First-principles data

orthorhombic Sc6Fe2Tl in Immm, #71 by r²SCAN → total magnetic moment per atom 0.12 μB/atom
hexagonal Ca(SeH)I in P6_3mc, #186 by r2SCAN+rVV10 → calculated band gap 3.85 eV